DFT results

| crystal | symmetry | case | theory | remark | result |
|---|---|---|---|---|---|
| cubic VRuCoGa | F-43m | - | AM05 | - | DOS near EF (about ±0.2 eV) 0.945 states/eV per atom; mean Fermi velocity ⟨vF⟩ 1.762 10⁵ m/s; near-EF spin polarization 75.89 %; maximum site-projected spin moment 0.682 Bohr magnetons |
| rhombohedral Ca2HfBiO6 | R3 | +1% [1-100] uniaxial strain | GGA-PBEsol | - | DOS near EF (about ±0.2 eV) 0.377 states/eV per atom; E_strain 0.674 meV/atom; σ (uniaxial, tension positive) 1.669 GPa |
| tetragonal CaRuFeP2 | I-4m2 | - | r2SCAN meta-GGA | - | DOS near EF (about ±0.2 eV) 0.333 states/eV per atom |
| tetragonal RuFe3Cd4 | P4/mmm | - | GGA-PBEsol | - | DOS near EF (about ±0.2 eV) 0.833 states/eV per atom; near-EF spin polarization -61.16 %; maximum site-projected spin moment 2.648 Bohr magnetons |
| Nb5C4N | R-3m | - | HSE06 hybrid DFT | - | DOS near EF (about ±0.2 eV) 0.350 states/eV per atom |
| SrPd5Ge2 | Immm | - | rSCAN | - | DOS near EF (about ±0.2 eV) 0.406 states/eV per atom |
| rhombohedral Al2VCr2N5 | R3m | in the Hf2VCr2N5 lattice | r2SCAN meta-GGA | doubtful | DOS near EF (about ±0.2 eV) 0.112 states/eV per atom; near-EF spin polarization -94.81 %; maximum site-projected spin moment 2.931 Bohr magnetons |
| NbW2Mo4 | C2/m | +0.8% uniaxial strain along [001] | r2SCAN meta-GGA | - | DOS near EF (about ±0.2 eV) 0.457 states/eV per atom; σ (uniaxial, tension positive) 2.310 GPa |